First-principles data

Q: What does DFT (PBE) give for the (11-20) surface of Au3AgIn (P3m1) (9.2 Å film)?
A: The γ_surf is 0.63 J m⁻².

Q: What does SevenNet-0 (machine-learned potential) give for the (001) CaGe surface (Cmcm) (7.9 Å thick)?
A: The γ_surf is 0.68 J m⁻².

Q: What does BKS (force field) give for the (110) surface of stishovite (SiO2) (P42/mnm) (9.0 Å film)?
A: The γ_surf is 2.99 J m⁻².
In the lab, SiO2 (phase not stated) shows a mean surface energy of 0.287 J/m² (surface free energy in vacuo).

Q: What does MACE-MPA-0 (machine-learned potential) give for the (001) surface of PdSb2 (C2/c) (12.0 Å film)?
A: The γ_surf is 0.56 J m⁻².

Q: What does SevenNet-0 (machine-learned potential) give for the (110) Fe₃MnPtNi surface (P4mm) (7.2 Å thick)?
A: The γ_surf is 1.62 J m⁻².

Task: estimate the DFT (PBEsol) result for the (100) In₂AlNAs₂ surface (Imm2) (7.7 Å thick) (remark: doubtful: it includes the strain energy of another functional's geometry).
Answer: γ_surf 0.46 J m⁻²

Task: estimate the r2SCAN meta-GGA result for the (0001) ReFe₃ surface (P6₃/mmc) (8.1 Å thick) (remark: doubtful: it includes the strain energy of another functional's geometry).
Answer: γ_surf 2.28 J m⁻²

Q: What does PET-OMat-S (machine-learned potential) give for the (001) rocksalt GaN surface (10.7 Å thick)?
A: The γ_surf is 0.78 J m⁻².

Q: What does PET-OMat-S (machine-learned potential) give for the (10-11) surface of IrCo6 (R-3) (12.5 Å film)?
A: The γ_surf is 2.54 J m⁻².

Task: estimate the revPBE+D3 result for the (11-20) ordered Mg₀.₅Cd₀.₅S surface (P3m1) (6.2 Å thick) (remark: doubtful: it includes the strain energy of another functional's geometry).
Answer: γ_surf 0.73 J m⁻²

Q: What does Tersoff (force field) give for the (11-20) CSi₃ surface (R3m) (10.0 Å thick)?
A: The γ_surf is 1.09 J m⁻².

Task: estimate the SevenNet-l3i5 (machine-learned potential) result for the (110) W surface (6.8 Å thick).
Answer: γ_surf 3.26 J m⁻²
Experiment gives W (Im-3m) a mean surface energy of 2.8 J/m² (crystal-vapor).

Q: What does EAM (force field) give for the (110) Fe₂PtNi surface (Pmmm) (6.4 Å thick)?
A: The γ_surf is 2.13 J m⁻².

Q: What does DFT (PBEsol) give for the (001) fcc Co surface (10.4 Å thick)?
A: The γ_surf is 2.92 J m⁻².
In experiments on Co (Fm-3m), the mean surface energy is 2.282 J/m² (high temperature, near melting point).

Q: What does DFT-LDA give for the (001) Ni₃In₂Bi₂ surface (C2/m) (15.4 Å thick)?
A: The γ_surf is 0.95 J m⁻².

Q: What does PET-OMat-S (machine-learned potential) give for the (010) W₅Mo surface (Cmmm) (6.8 Å thick)?
A: The γ_surf is 3.14 J m⁻².

Q: What does PET-OMat-S (machine-learned potential) give for the (11-20) surface of Hf2PtNiSn2 (R3m) (4.4 Å film)?
A: The γ_surf is 1.57 J m⁻².

Q: What does DFT (PBEsol) give for the (0001) corundum-type In₂O₃ surface (R-3c) (14.5 Å thick)?
A: The γ_surf is 1.21 J m⁻².

Task: estimate the MACE-MPA-0 (machine-learned potential) result for the (100) Zn₂Sn₂GeO₈ surface (C2/m) (5.2 Å thick).
Answer: γ_surf 0.27 J m⁻²

Q: What does DFT-LDA give for the (11-20) Cd₂ZnTe₃ surface (P3m1) (9.2 Å thick) (remark: doubtful: it includes the strain energy of another functional's geometry)?
A: The γ_surf is 0.40 J m⁻².

Task: estimate the PBE+D3(BJ) result for the (11-20) Al₂NP surface (P3m1) (10.5 Å thick) (remark: doubtful: it includes the strain energy of another functional's geometry).
Answer: γ_surf 0.51 J m⁻²

Task: estimate the DFT (PBEsol) result for the (010) SnGe₂Te₃ surface (Cm) (8.5 Å thick).
Answer: γ_surf 0.30 J m⁻²

Task: estimate the rigid-ion Morse (force field) result for the (111) cuprite Cu₂O surface (12.1 Å thick).
Answer: γ_surf 0.73 J m⁻²

Q: What does DFT (PBEsol) give for the (110) surface of InBi (F-43m) (7.3 Å film) (remark: doubtful: it includes the strain energy of another functional's geometry)?
A: The γ_surf is 0.35 J m⁻².

Task: estimate the PET-OMAD-S (machine-learned potential) result for the (11-20) surface of La3ScGe3 (P-6m2) (4.7 Å film).
Answer: γ_surf 0.81 J m⁻²

Task: estimate the DFT (PBEsol) result for the (001) CsI₃ surface (Pnma) (10.1 Å thick).
Answer: γ_surf 0.09 J m⁻²

Q: What does DFT (PBE) give for the (111) Ir₂P surface (Fm-3m) (16.1 Å thick)?
A: The γ_surf is 1.85 J m⁻².

Q: What does PET-MAD-S 1.6 (machine-learned potential) give for the (100) surface of V2Al5 (P4/mbm) (13.4 Å film)?
A: The γ_surf is 2.21 J m⁻².

Q: What does r2SCAN meta-GGA give for the (10-11) surface of Cu4Al (R-3m) (6.8 Å film) (remark: doubtful: it includes the strain energy of another functional's geometry)?
A: The γ_surf is 1.39 J m⁻².

Task: estimate the PET-OMat-S+D3(BJ) (machine-learned potential) result for the (11-20) AuCuI₂ surface (P3m1) (6.7 Å thick).
Answer: γ_surf 0.16 J m⁻²

Q: What does DFT (PBE) give for the (001) Ta₂VSi₆ surface (C222) (13.0 Å thick)?
A: The γ_surf is 2.31 J m⁻².

Task: estimate the DFT (PBE) result for the (11-20) AgBiAsI surface (P3m1) (4.3 Å thick).
Answer: γ_surf 0.19 J m⁻²